With rev-vdW-DF2, we obtain for MnO4 (space group P2/m) (spins ferromagnetic) a volume per atom of 10.3 Å³ per atom. With r2SCAN meta-GGA, we obtain for Au3AgIn3Sb2 (space group I-4m2) (-3% biaxial strain in the (110) plane) an a-axis length of 4.762 angstrom, a lattice constant c of 18.84 angstrom, a crystallographic density D_x of 10.03 g/cm³, an average nearest-neighbor distance of 2.807 angstrom, a minimum first-shell distance around Sb of 2.828 angstrom and a d_max from Sb to its first coordination shell of 3.498 angstrom.